{"compound": "Ba2(BO3)(NO3)", "space_group": "Pmmn", "method": "r2SCAN", "theoretical bandgap energy [eV]": 1.75}
{"compound": "Ca5Ni2B3N5", "space_group": "P4mm, No. 99", "method": "PBE", "formation enthalpy [eV/atom]": -0.94}